When an In atom (bonded to 5 O; 3.67 Å from the defect) at interstitial H (charge -1; as H on metal; nearest metals Zn at 1.8 Å, In at 2.0 Å, In at 3.3 Å, In at 3.3 Å and In at 3.4 Å) in amorphous In-Zn oxide (In:Zn = 5:1) is calculated with HSE06 on r2SCAN geometries (remark: such values missed their lab check, which had only other elements; a learned potential made the glass; usually not the lowest form at this charge), the quadrupole coupling C_Q of ¹¹⁵In is 324 MHz.
We ran DFT (PBEsol) on the [0-11] step (for a miscut toward (100)) on the (211) surface of cubic W (wolfram) (Im-3m, cubic) (vicinal (311), 7.3 Å terraces, step height 1 ML, no reconstruction, W site with CN = 10 for r_cut = 3.28 Å) and found that its outward displacement from the bulk site (normal to the vicinal surface) is -0.09 Å, its mean change in its bond lengths from the bulk is -1.3 % and its centre of its occupied d states (relative to the Fermi level) is -2.23 eV.
We ran r2SCAN ΔSCF on r2SCAN+rVV10 geometries on a Ni atom (bonded to 4 C, and to 3 Ru of the surface) of intact adsorbed NiCp2 on bare Ru(0001) slab (θ = 0.99 nm⁻²) (remark: its lab check passed, but had no case like this; partly dissociated, with a bond stretched by over 18%; its calibration, in a metal, may not carry over; less sure for a transition metal in a compound) and found that its core-level Ni 2p3/2 binding energy (from the Fermi level, calibrated to one measured line) is 852.55 eV.
When the bilayer with PtSe2 below and ZrSSe above, AbC CaB stacking, ZrSSe layered Se-Zr-S from the bottom (registry given bottom first, anions in caps, strained to a shared lattice constant a) is calculated with rev-vdW-DF2 (remark: not checked against measurements; sensitive to the choice of valence shells), the energy relative to AbC AbC stacking is 105.78 meV per unit cell and the interlayer spacing between the facing atomic planes is 3.638 Å.
We ran r2SCAN+rVV10 on a gain peak (mostly the scissor of BH2 bonded to two Ge) in the infrared difference spectrum (after less before, reacting groups only, field normal to the surface, 20 cm-1 line width) of the step BH3(g) → BH2* + H* (at the two atoms of one dimer (bare Ge and bare Ge)) on adsorbate-free Si(001)-(2x1) (2.4 nm² supercell) (remark: not checked against measurements; the product may have lower forms) and found that its infrared intensity gained (per cell, as that of one line of the same height) is 9.8 km/mol.
We ran PBE0-D3(BJ)/SMD//B3LYP-D4 on the aqueous cleavage of the Ge-Si bond of GeH3-SiH3 (a cluster model of SiGe) by F⁻ with NH4⁺ (3 further explicit waters, etchant at 1 mol/L, its parts already together, an alternative to the lowest path found, direct path with no adduct) (remark: this method missed its lab check; rough, as a constrained structure stands in for a saddle; ωB97M-V's barriers for Ge and SiGe are far above those from measured etch rates) and found that its Gibbs energy barrier at 25 °C (largest rise from the reactants or any minimum reached first) is 169.2 kJ/mol.
When the surface reaction CH3CCH2_ads → CH3CCH_ads + H_ads on Ti5Si3(0001), Si/Ti termination is calculated with harmonic transition-state theory on RPBE//rev-vdW-DF2 (remark: the program warned about an electronic state; no saddle, as the path falls straight to the products), the log10 of the backward rate constant in s⁻¹ (300 °C, per site at unit coverages) is -3.4.
We ran optB86b-vdW on r2SCAN geometries on a Ru_Si center in hexagonal NbSi2 (niobium disilicide) (P6222, hexagonal) (chemical-potential range limited by precipitation of the pure elements or by vacancies forming spontaneously, without other compounds as competing phases) (remark: not checked against measurements) and found that its solution energy (Nb-rich, Ru from bulk Ru) is 1.04 eV and its solution energy (Si-rich, Ru from bulk Ru) is 1.84 eV.
We ran RPBE//rev-vdW-DF2 on SiHI2 adsorbed on Si-terminated Mo3Si(110) with 11.8 × 10¹⁴ atoms/cm² of predeposited Si (1.35 nm² surface supercell) (remark: the same calculation in rev-vdW-DF2 missed its lab check on clean surfaces) and found that its formation energy (against HI(g), SiH4(g) and H2(g)) is -1.45 eV.
We ran rev-vdW-DF2 on the reaction Cu(Cp)* + H* → Cu* + CpH* on Al/Cu-terminated η2-CuAl(001) (axes b < c < a) (remark: this method puts whole depositions too far uphill) and found that its reaction energy (each species adsorbed separately) is -0.15 eV.
When C on Si's site next to S on C's site in 4H-SiC (P63mc) (in its lowest form at each charge) is calculated with hybrid DFT (HSE06) (remark: not checked against measurements), the transition level above the valence band top at a hydrostatic volume change of -1.5% (+1/0) is 2.299 eV, the transition level above the valence band top at a hydrostatic volume change of +1.5% (+1/0) is 2.309 eV, the transition level above the valence band top at -2% biaxial strain in the (001) plane (+1/0) is 2.209 eV, the transition level above the valence band top at +2% biaxial strain in the (001) plane (+1/0) is 2.204 eV, the transition level above the valence band top at -1% strain under uniaxial stress along [100] in the most favourable orientation (+1/0) is 2.225 eV and the transition level above the valence band top at +1% strain under uniaxial stress along [100] in the most favourable orientation (+1/0) is 2.262 eV.
When one impact of a neutral 25 eV F atom on isolated h-BN monolayer (incident along the normal, aimed at a point 0.1 Å from the highest B atom, on a line that passes 0.10 Å from B at the top and 1.38 Å from N at the top, slab at 0 K, at the moment of the greatest force on the projectile) is calculated with DFT (r2SCAN) (remark: not checked against measurements; one trajectory, not a mean), the potential energy (relative to the slab at rest and the projectile far away) is 14.06 eV.